Simulation summary

We ran r2SCAN on N occupying the oxygen site in a-InGaZnO4 cooled from the melt at 3 K/ps (O site, original bond lengths Ga–O 1.85 Å, Zn–O 1.96 Å, In–O 2.16 and 2.38 Å) (remark: a learned potential made the glass; not checked against measurements, and a related check on crystals missed; the RPA puts such levels lower in energy; one site in one model) and found that its transition level ε(1−/1+) measured down from the CBM is 1.14 eV.
When Sn on N's site in free-standing monolayer h-BN is calculated with r2SCAN+rVV10 (remark: the conduction band edge is a weakly bound state; such values missed their lab check), the transition level ε(0/1+) measured down from the CBM is 4.46 eV and the transition level ε(1−/0) measured down from the CBM is 2.06 eV.
We ran DD-PBE0 on interstitial O in amorphous Ga-Zn oxide (Ga:Zn = 1:1) (at a site where it rests at charge 0 as a peroxide ion, with O bonded to Zn at 1.99 Å, Ga at 2.01 Å, and O bonded to Ga at 1.89 Å) (remark: a learned potential made the glass; not checked against measurements, and a related check on crystals missed; one site in one model; includes a lasting rearrangement of the glass) and found that its transition level ε(2−/0) measured down from the CBM is 1.85 eV and its transition level ε(2−/0) measured from the VBM is 2.34 eV.
We ran DD-PBE0 on interstitial oxygen in amorphous indium gallium zinc oxide (In:Ga:Zn = 3:1:2) (site whose q = 0 optimized structure is a peroxide, cation distances 2.12 and 2.20 Å (both In) for one O, 2.03 Å (Zn), 2.19 Å (In) and 2.27 Å (In) for the other) (remark: a learned potential made the glass; not checked against measurements, and a related check on crystals missed; one site in one model) and found that its transition level ε(2−/0) measured down from the CBM is 1.08 eV and its transition level ε(2−/0) measured from the VBM is 1.94 eV.
We ran HSE06 (relaxed in HSE06) on nitrogen substituting for oxygen in amorphous indium zinc oxide with In:Zn = 5:1 (parent site O, CN = 3: Zn (1.90 Å), In (2.09 Å), In (2.22 Å)) (remark: a learned potential made the glass; not checked against measurements, and a related check on crystals missed; the RPA puts such levels lower in energy; one site in one model) and found that its transition level ε(1−/1+) measured down from the CBM is -0.23 eV.
When N on O's site in amorphous In-Ga-Zn oxide (In:Ga:Zn = 1:1:2) (at an O site originally bonded to Ga at 1.79 Å, Ga at 1.85 Å, Zn at 1.94 Å) is calculated with HSE06 (relaxed in HSE06) (remark: a learned potential made the glass; not checked against measurements, and a related check on crystals missed; the RPA puts such levels lower in energy; one site in one model), the transition level ε(1−/1+) measured down from the CBM is 0.92 eV.
When nitrogen substituting for oxygen in amorphous gallium zinc oxide with Ga:Zn = 1:2 (fourfold O site in the pristine host, with Ga at 1.92 Å and Zn at 1.96, 1.99 and 2.09 Å) is calculated with r2SCAN (remark: a learned potential made the glass; not checked against measurements, and a related check on crystals missed; a single hole may be bound too weakly; one site in one model), the transition level ε(0/1+) measured down from the CBM is 1.25 eV, the transition level ε(1−/0) measured down from the CBM is 1.05 eV, the transition level ε(0/1+) measured from the VBM is 0.09 eV and the transition level ε(1−/0) measured from the VBM is 0.29 eV.
We ran HISS on interstitial oxygen in amorphous indium gallium zinc oxide (In:Ga:Zn = 3:2:1) (site forming a peroxide in charge state 0, one O bonded to Ga (1.86 Å) and In (2.18 Å), the other to Ga (2.16 Å) and In (2.17 Å)) (remark: a learned potential made the glass; not checked against measurements, and a related check on crystals missed; a single hole may be bound too weakly; one site in one model; includes a lasting rearrangement of the glass) and found that its transition level ε(1−/0) measured down from the CBM is 0.54 eV, its transition level ε(2−/1−) measured down from the CBM is 1.50 eV, its transition level ε(1−/0) measured from the VBM is 2.78 eV and its transition level ε(2−/1−) measured from the VBM is 1.82 eV.
When an O vacancy in amorphous In-Ga-Zn oxide (In:Ga:Zn = 2:1:2) (161-atom sample no. 3) is calculated with HSE06 (remark: a learned potential made the glass; not checked against measurements; the RPA puts such levels lower in energy), the thermodynamic (+2/0) level measured downwards from the conduction band minimum, with the site optimized separately for each charge state is -0.21 eV.
When nitrogen substituting for oxygen in amorphous indium zinc oxide with In:Zn = 1:2 (O site originally coordinated by two Zn at 2.02 and 2.04 Å and two In at 2.09 and 2.16 Å) is calculated with DD-PBE0 (remark: a learned potential made the glass; not checked against measurements, and a related check on crystals missed; a single hole may be bound too weakly; one site in one model), the transition level ε(0/1+) measured down from the CBM is 0.65 eV, the transition level ε(1−/0) measured down from the CBM is 0.80 eV, the transition level ε(0/1+) measured from the VBM is 2.08 eV and the transition level ε(1−/0) measured from the VBM is 1.93 eV.
When an interstitial O2 molecule in amorphous In-Ga oxide (In:Ga = 1:2) (at a site beside a void where it rests at charge 0 as a triplet O2 molecule, with O bonded to In at 2.61 Å, and O bonded to no metal) is calculated with HSE06 (relaxed in HSE06) (remark: a learned potential made the glass; not checked against measurements, and a related check on crystals missed; one site in one model), the transition level ε(2−/0) measured down from the CBM is 0.71 eV, the transition level ε(1−/0) measured down from the CBM is 0.79 eV and the transition level ε(2−/1−) measured down from the CBM is 0.62 eV.
We ran HISS on interstitial H in amorphous In-Ga-Zn oxide (In:Ga:Zn = 10:1:1) (177-atom sample no. 7) (remark: a learned potential made the glass; not checked against measurements) and found that its (+1/-1) transition level below the conduction band minimum (most stable site for each charge state, hydride only for charge -1) is -0.70 eV and its thermodynamic (+1/-1) level measured downwards from the conduction band minimum, with the site optimized separately for each charge state is -0.47 eV.